DFT results

When O-vacancy defect near the interface of an amorphous Al2O3 film on amorphous InGaZn4O7 (1.4 Å into the amorphous InGaZn4O7 from interface 2, total charge 0, reaction: the O vacancy + H2 → 2 H on its cations) is calculated with r²SCAN+rVV10 (remark: one path at one site in one model; the reactants have a lower arrangement; not checked against measurements), the energy change from the isolated neutral site and gaseous H2 to the initial state is 0.75 eV.
We ran DFT-r2SCAN on a regular In-O bond near the interface of amorphous SiO2 on amorphous InGaZnO4 (model 2) (0.2 Å into the amorphous SiO2 from interface 2, total charge 0, reaction: In-O + H2 → In-H + H-O) (remark: one path at one site in one model; may include a change elsewhere in the stack; not checked against measurements) and found that its energy change from the isolated neutral site and gaseous H2 to the initial state is -0.02 eV, its saddle-point energy relative to the neutral site and H2 at infinite separation is 1.30 eV and its ΔE_FS vs. neutral site + H2(g) is 1.13 eV.